cubic BaSnO3 (Pm-3m): calculated and measured properties

Highest zone-center phonon (calculated without LO-TO splitting)
- measured: 723 cm⁻¹ (cubic perovskite, single crystal, LO3 mode, flux-grown, far-IR spectroscopy)
- calculated, r2SCANh: 628 cm⁻¹
- calculated, PW91: 572.5 cm⁻¹
- calculated, vdW-DF2: 526.3 cm⁻¹
- calculated, PET-OMAD-S (machine-learned potential): 606.4 cm⁻¹
- calculated, r²SCAN: 615 cm⁻¹
- calculated, CHGNet 0.3.0 (machine-learned potential): 512.1 cm⁻¹
- calculated, PBEsol: 611.4 cm⁻¹
- calculated, r2SCAN0: 645 cm⁻¹
- calculated, rSCAN: 616.8 cm⁻¹
- calculated, PET-OMat-S (machine-learned potential): 566.7 cm⁻¹
- calculated, PBE: 564.3 cm⁻¹
- calculated, rigid-ion Morse (force field): 666 cm⁻¹

Band gap
- measured: 3.1 eV (perovskite)
- calculated, GW (G0W0 from LDA): 2.25 eV
- calculated, QSGW: 4.21 eV
- calculated, LDA: 0.78 eV
- calculated, mBJ: 2.60 eV
- calculated, GW (G0W0 from HSE06): 3.20 eV
- calculated, GW (G0W0 from r2SCAN): 2.97 eV
- calculated, PBE0: 2.89 eV
- calculated, GW (G0W0 from PBE): 2.05 eV
- calculated, r²SCAN: 1.56 eV
- calculated, PBEsol: 0.82 eV
- calculated, PBE: 0.48 eV
- calculated, HSE06: 2.52 eV
- calculated, GW (G0W0 from PBEsol): 1.48 eV
- calculated, HSE06 with spin-orbit coupling, on the r2SCAN structure: 2.51 eV

Poisson's ratio
- measured: 0.22 (ceramic, 298 K, 95% dense, derived from measured E and G)
- calculated, PBE: 0.227
- calculated, AM05: 0.208
- calculated, PBE0: 0.237
- calculated, MS2: 0.225
- calculated, PBEsol: 0.235
- calculated, r²SCAN: 0.233
- calculated, rigid-ion Morse (force field): 0.251
- calculated, revPBE+D3: 0.225
- calculated, PET-OMAD-S (machine-learned potential): 0.233
- calculated, MACE-MPA-0 (machine-learned potential): 0.241
- calculated, r2SCAN+D3: 0.234
- calculated, PET-OMAD-S+D3(BJ) (machine-learned potential): 0.237
- calculated, HSEsol: 0.241
- calculated, LDA: 0.24